When Ni2Sn (P6_3/mmc, No. 194) is calculated with PET-OMat-S (machine-learned potential), the formation enthalpy is -0.16 eV per atom. We ran r2SCANh on B2 RbBr (+2.25% uniaxial strain along [110]) and found that its theoretical band gap is 5.55 eV. Measurements on unstrained RbBr (Fm-3m) find a band gap of 7.7 eV (single crystal). When orthorhombic CaBr2 (+1% uniaxial strain along [010], other dimensions held) is calculated with PBEsol, the orientationally averaged effective hole mass (harmonic average) is 1.170 m₀, the E_strained − E_unstrained is 0.223 meV per atom and the σ (uniaxial, tension positive) is 0.315 GPa. When SnF4 (I4/mmm, No. 139) is calculated with PBE+D3(BJ), the theoretical min. direct gap is 3.441 eV.